Computed values

r2SCAN meta-GGA predicts that Y2Ni (No. 36) has a distance between the nearest yttrium and nickel atoms of 2.81 Å.
r2SCAN+U predicts that ZnNiCoO(PO4)2 (Pnma) has a distance between the nearest phosphorus and oxygen atoms of 1.49 Å, a distance between the nearest cobalt and oxygen atoms of 1.69 Å, a distance between the nearest zinc and oxygen atoms of 1.98 Å and a distance between the nearest nickel and oxygen atoms of 1.99 Å.
r2SCAN meta-GGA predicts that MgAg2Ga2 (No. 139) has a Ga–Ga nearest-neighbor distance of 2.64 Å, an Ag–Ag nearest-neighbor distance of 2.72 Å and a distance between the nearest magnesium and silver atoms of 2.97 Å.
r2SCAN meta-GGA gives AgIrF5 (No. 15) a distance between the nearest iridium and fluorine atoms of 1.92 Å and a distance between the nearest silver and fluorine atoms of 2.32 Å.